Computed values

Task: estimate the DD-r2SCANH result for chalcopyrite ZnSiP2.
Answer: calculated band gap 2.01 eV
When ZnSiP2 (I-42d) is measured, the band gap is 2.17 eV (chalcopyrite).

Task: estimate the GGA-PBEsol result for Ir3Ca2Si [R-3m, no. 166].
Answer: calculated band gap 0.00 eV

Task: estimate the r²SCAN result for WMo3O12 [P1, no. 1].
Answer: calculated band gap 2.12 eV

Q: What does HSE give for Ge2Si3C3 [P3m1] (+1.5% shear strain between [11-20] and [1-100])?
A: The calculated band gap is 0.00 eV.

Task: estimate the r2SCAN0 result for Sc3InN4 [I4/mmm].
Answer: calculated band gap 2.58 eV

Task: estimate the rVV10 result for Hf3Te2SeH3I3 [Cm, no. 8].
Answer: calculated band gap 1.46 eV

Q: What does SCAN+rVV10 give for BiSeO [I4/mmm, no. 139] (under uniaxial strain of +1% in the [001] direction)?
A: The calculated band gap is 0.60 eV.

Q: What does HSE give for AgAlTe2 [I-42d] (-0.8% uniaxial strain along [110])?
A: The calculated band gap is 2.07 eV.
In experiments on unstrained AgAlTe2 (I-42d), the band gap is 2.27 eV.